{"formula": "La6In2NO", "sg": "Fm-3m", "xc": "HSE06", "calculated E_gap [eV]": 0.00}
{"formula": "AlAsPSb", "sg": "R3m, No. 160", "xc": "r2SCAN", "min. optical phonon freq. at Γ (imag. as negative) [cm⁻¹]": -32.63}
{"formula": "CaSScSe", "sg": "R3m, No. 160", "xc": "HSE06", "calculated E_gap [eV]": 0.00}
{"formula": "BCuHg2S4", "sg": "I-4, No. 82", "xc": "HSE06", "calculated direct gap Eg,dir [eV]": 1.333, "harmonic mean of the directional hole effective masses [m0]": 0.355}
{"formula": "cobalt digermanide", "sg": "Pnnm, No. 58", "xc": "optPBE-vdW", "volume per atom [Å3/atom]": 15.6}
{"formula": "COTi4", "sg": "P2/m, No. 10", "xc": "rev-vdW-DF2", "near-Fermi-level density of states (DOS, window half-width ≈ 0.2 eV) [states/eV per atom]": 0.920}
{"formula": "CrFePd8Au2", "sg": "Fmmm", "xc": "AM05", "remark": "not the ground state", "net spin moment [μB per atom]": 0.60}
{"formula": "Al4PAs3", "sg": "Pmm2", "case": "-4.5% uniaxial strain along [001], other dimensions held", "xc": "evGW@r2SCAN", "calculated E_gap [eV]": 1.92}
{"formula": "Ru2CuAl3", "sg": "Cmmm", "xc": "SevenNet-l3i5 (machine-learned potential)", "compression modulus [GPa]": 185}
{"formula": "ZnC4H4SeS3", "sg": "P1, No. 1", "case": "P = 2 GPa", "xc": "PBEsol", "min. optical phonon freq. at Γ (imag. as negative) [cm⁻¹]": 31.58, "mean high-frequency relative permittivity": 4.419, "long-wavelength index of refraction (isotropic average)": 2.102}
{"formula": "sodium copper vanadium selenide NaCu2VSe4", "sg": "P-42m, No. 111", "xc": "mBEEF", "E_f [eV/atom]": -0.68}
{"formula": "Ag2CaSSiTe3", "sg": "Cm, No. 8", "xc": "r2SCAN+D3(BJ)-ATM", "calculated direct gap Eg,dir [eV]": 1.788}
{"formula": "SrPdCu4 intermetallic", "sg": "P-6m2, No. 187", "xc": "r2SCAN", "lattice parameter a [Å]": 5.226, "c [Å]": 4.108, "volumetric mass density [g/cm3]": 7.660, "mean nearest-neighbour (NN) spacing [Å]": 2.614}
{"formula": "In7P6Sb", "sg": "R3m, No. 160", "xc": "PBEsol", "volume per atom [Å3/atom]": 26.6}
{"formula": "barium zirconium titanium oxide Ba2ZrTiO6", "sg": "Fm-3m, No. 225", "xc": "r2SCAN", "remark": "without LO-TO splitting", "highest Γ-point phonon frequency [cm⁻¹]": 780}
{"formula": "PbSi3", "sg": "P-4m2", "xc": "LDA", "volume per atom [Å3/atom]": 23.6}
{"formula": "potassium gold copper telluride K2AuCuTe2", "sg": "P-6m2, No. 187", "xc": "LDA", "remark": "doubtful: it includes the strain energy of another functional's geometry", "E_f [eV/atom]": -0.58}
{"formula": "SrMgInZn intermetallic", "sg": "R3m, No. 160", "xc": "r2SCAN+SOC", "near-Fermi-level density of states (DOS, window half-width ≈ 0.2 eV) [states/eV per atom]": 0.511, "mean Fermi velocity ⟨vF⟩ [10⁵ m/s]": 5.368}
{"formula": "Sn4PbSi3", "sg": "R3m", "xc": "PBEsol", "remark": "without LO-TO splitting", "highest Γ-point phonon frequency [cm⁻¹]": 434}
{"formula": "RuIr2", "sg": "P-3m1", "xc": "PET-OMAD-S (machine-learned potential)", "compression modulus [GPa]": 361}
{"formula": "barium palladium oxide BaPdO3", "sg": "P63/mmc, No. 194", "xc": "r2SCAN+rVV10", "E_f [eV/atom]": -1.70}
{"formula": "Br2FHRb4", "sg": "P2/m, No. 10", "xc": "EV93", "mean high-frequency relative permittivity": 2.395, "long-wavelength index of refraction (isotropic average)": 1.548}
{"formula": "zinc-blende gallium nitride", "sg": "F-43m, No. 216", "case": "P = 12 GPa", "xc": "HSE06", "calculated E_gap [eV]": 3.41, "measured": "GaN (zincblende, F-43m) at ambient pressure: band gap 3.3 eV (low temperature)"}
{"formula": "sodium silver gallium telluride NaAgGa2Te4", "sg": "I-4, No. 82", "case": "(001) biaxial strain, ε = -2.25%", "xc": "r2SCAN", "volume per atom [Å3/atom]": 32.1}